Computed values

formula	symmetry	system	method	remark	result
3R-WS2	R3m	-2.4% uniaxial deformation along [1-100], cell otherwise fixed	rVV10	-	E_strain 8.005 meV per atom; uniaxial stress σ (positive in tension) -5.912 GPa
Cs2HfCl4Br2	C2/m	+1% isotropic strain within the (100) plane	DFT-PBEsol	-	E_strain 0.387 meV per atom; average in-plane stress (tensile positive) 0.187 GPa
rhombohedral Bi2Te3	R-3m	+3% uniaxial deformation along [11-20], cell otherwise fixed	r²SCAN+D3(BJ)	-	E_strain 6.459 meV per atom; uniaxial stress σ (positive in tension) 1.929 GPa
NbW2Mo9	Immm	+0.75% isotropic strain within the (010) plane	PET-OMat-S (machine-learned potential)	-	E_strain 2.252 meV per atom; average in-plane stress (tensile positive) 2.963 GPa
LiScC	F-43m	under uniaxial strain of -1% in the [111] direction	DFT (LDA)	-	E_strain 0.524 meV per atom; uniaxial stress σ (positive in tension) -1.331 GPa
Ge5Si3	Pm	+2.4% isotropic strain within the (001) plane	DFT-r2SCAN	-	E_strain 14.64 meV per atom; average in-plane stress (tensile positive) 4.321 GPa
Sc3BiSeTe5	Cm	+1% isotropic strain within the (100) plane	rVV10	-	E_strain 1.500 meV per atom; average in-plane stress (tensile positive) 0.756 GPa
Ti6PdPt	Pm-3	+2.25% (110) biaxial strain, out-of-plane dimension fixed	PET-OMat-S (machine-learned potential)	-	E_strain 15.12 meV per atom; average in-plane stress (tensile positive) 6.399 GPa
VRh	Cmmm	under uniaxial strain of -0.8% in the [001] direction	SevenNet-l3i5 (machine-learned potential)	-	E_strain 0.448 meV per atom; uniaxial stress σ (positive in tension) -1.272 GPa
SrO2	Cmcm	under uniaxial strain of -1% in the [100] direction	GAM	-	E_strain 0.176 meV per atom; uniaxial stress σ (positive in tension) -0.164 GPa
Al2BP3	I-4m2	[110]–[001] shear strain: +2.25%	DFT-PBEsol	-	E_strain 1.860 meV per atom; shearing stress 1.537 GPa
α-Hf	-	+1% (10-10) biaxial strain, out-of-plane dimension fixed	PET-MAD-S 1.6 (machine-learned potential)	-	E_strain 2.876 meV per atom; average in-plane stress (tensile positive) 2.017 GPa
YScInN3	Imm2	-1.5% isotropic strain within the (001) plane	PET-OMat-S (machine-learned potential)	-	E_strain 6.602 meV per atom; average in-plane stress (tensile positive) -5.457 GPa
IrRhPt10	C2/m	+3% isotropic strain within the (001) plane	DFT-HSE06	doubtful	E_strain 14.90 meV per atom
Cs2Al2P2S	C2/m	+2% (001) biaxial strain, out-of-plane dimension fixed	DFT-r2SCAN	-	E_strain 6.149 meV per atom; average in-plane stress (tensile positive) 1.679 GPa
MgIn2HfO6	R3	under uniaxial strain of -1.5% in the [11-20] direction	DFT-PBEsol	-	E_strain 1.629 meV per atom; uniaxial stress σ (positive in tension) -2.843 GPa
TiIrGe	P-6m2	-0.75% uniaxial strain along [0001]	PET-OMat-S (machine-learned potential)	-	E_strain 0.679 meV per atom; uniaxial stress σ (positive in tension) -1.982 GPa
Rb2SeCl4IBr	I4mm	-1.2% isotropic strain within the (110) plane	DFT-PBEsol	-	E_strain 0.666 meV per atom; average in-plane stress (tensile positive) -0.302 GPa
BaSiF6	Fm-3m	+3% isotropic strain within the (001) plane	DFT-r2SCAN	-	E_strain 12.31 meV per atom; average in-plane stress (tensile positive) 2.998 GPa
Ge3Si2C	P3m1	+1% (10-10) biaxial strain, out-of-plane dimension fixed	SevenNet-0 (machine-learned potential)	-	E_strain 2.117 meV per atom; average in-plane stress (tensile positive) 1.846 GPa
Sr4ZrPb3O12	P-1	+0.8% isotropic strain within the (010) plane	DFT-r2SCAN	-	E_strain 1.297 meV per atom; average in-plane stress (tensile positive) 1.775 GPa
GaAl4P2As3	I-4m2	-0.75% uniaxial strain along [110]	DFT-r2SCAN	-	E_strain 0.333 meV per atom; uniaxial stress σ (positive in tension) -0.646 GPa
BaZrO3	I4/mcm	+3% biaxial strain in the (001) plane	DFT-PBEsol	-	E_strain 23.98 meV per atom; average in-plane stress (tensile positive) 8.601 GPa
Sr3Sc2O5S	P4/mmm	+0.75% biaxial strain in the (001) plane	DFT-r2SCAN	-	E_strain 1.360 meV per atom; average in-plane stress (tensile positive) 1.772 GPa
Ir2SbAsSe2	P2_1	-2.25% uniaxial deformation along [001], cell otherwise fixed	PET-OMAD-S (machine-learned potential)	-	E_strain 8.910 meV per atom; uniaxial stress σ (positive in tension) -6.956 GPa
CaPdF6	Fm-3m	+3% isotropic strain within the (111) plane	DFT (LDA)	-	E_strain 3.525 meV per atom; average in-plane stress (tensile positive) 1.161 GPa
Mg2AgAlSe4	I-42m	+1.6% isotropic strain within the (001) plane	TPSS	-	E_strain 1.754 meV per atom; average in-plane stress (tensile positive) 0.674 GPa
CdZnS2	R3m	[0001]–[11-20] shear strain: +1.5%	DFT-PBEsol	-	E_strain 0.299 meV per atom; shearing stress 0.293 GPa
Na2LaO6I	R-3	-2% isotropic strain within the (11-20) plane	DFT-r2SCAN	-	E_strain 6.470 meV per atom; average in-plane stress (tensile positive) -3.860 GPa
Sc3GaN4	Cmmm	-1.5% isotropic strain within the (010) plane	DFT-r2SCAN	-	E_strain 6.685 meV per atom; average in-plane stress (tensile positive) -6.604 GPa
TlHF2	R-3m	under uniaxial strain of -1% in the [0001] direction	vdW-DF3-opt2	-	E_strain 0.083 meV per atom; uniaxial stress σ (positive in tension) -0.123 GPa
W4Nb3Mo	Cm	+1.5% biaxial strain in the (001) plane	PET-MAD-S 1.6 (machine-learned potential)	-	E_strain 7.090 meV per atom; average in-plane stress (tensile positive) 4.456 GPa